When the CH₃/C54-TiSi₂(001) adsorption system with a bare substrate (coverage 0.64 per nm², intact) is calculated with RPBE (remark: not checked against measurements; the thin slab distorts; the surface is metastable, as it has a lower form), the E_slab+ads − E_slab − E_ads,free is -1.85 eV. We ran HSE06 on an aluminum substitutional in diamond (C) (charge 0, spin 1/2, about C3v symmetry, nucleus: C with 3 C at 1.49 to 1.50 Å and 1 Al at 1.84 Å, with the most spin) and found that its isotropic ¹³C hyperfine coupling constant is 44.9 MHz, its b(¹³C) (where A∥ = a + 2b) is 43.1 MHz, its local spin population from Voronoi analysis is 0.346 electrons, its atomic s spin population ρ_s (PAW sphere) is 0.014 electrons and its PAW-sphere p spin population of the atom is 0.232 electrons. We ran HSE06 on r²SCAN geometries on the hexagonal stacking inclusion, four layers thick, on (111) in SiC [No. 216] (both faces together) and found that its electron potential energy discontinuity at the fault, positive if higher on the cation-face side is 0.505 eV. When B2 RhBe is calculated with PBEsol + Boltzmann transport with electron-phonon scattering (remark: the same calculation in r2SCAN missed its lab check on Hall coefficients for a constant mean free path), the ordinary low-field Hall coefficient R_H at 295 K (negative for electrons) is 1.26 ×10⁻¹⁰ m³/C and the phonon-limited Hall mobility μ_H at 295 K is 21 cm²/Vs.